At the PBE level, RhCo4Ni2 [No. 160] ((0001) biaxial strain, ε = +1.5%) shows a lattice constant a of 2.586 Å, a lattice constant c of 42.76 Å, a density of 9.170 g/cm³, a mean distance to the nearest neighbour of 2.494 Å, a shortest distance from Rh to its first shell of neighbours of 2.586 Å and a longest distance from Rh to its first shell of neighbours of 2.631 Å.

At the PBE+U level, CsMnP3O9 [No. 188] shows a lattice constant a of 7.012 Å and a lattice constant c of 10.31 Å.

At the PBEsol level, a sheet of Hf2VSe6 shows a lattice constant a of 3.579 Å, a lattice constant b of 18.59 Å, a mean distance to the nearest neighbour of 2.570 Å, a height between the outermost atoms of 3.230 Å, a shortest distance from Hf to its first shell of neighbours of 2.609 Å and a longest distance from Hf to its first shell of neighbours of 2.678 Å.

At the PBE+U level, Ca3MnIrO6 [No. 167] shows a lattice constant a of 9.282 Å and a lattice constant c of 11.14 Å.